{"formula": "wurtzite AlN", "sg": "No. 186", "case": "Li replacing Al paired with Ti replacing Al, charge -2, spin 1/2, about Cs symmetry, nucleus: Al with 4 N at 1.86 to 1.92 Å, 3.26 Å from the atom with the most spin, mean of 2 alike", "xc": "HSE06", "remark": "the isotropic part lacks core polarization", "principal ²⁷Al hyperfine coupling of smallest magnitude [MHz]": 9.19, "aluminum-27 A-tensor principal value ranked second by magnitude [MHz]": 10.1, "aluminum-27 A-tensor principal value with the largest magnitude [MHz]": 12.3}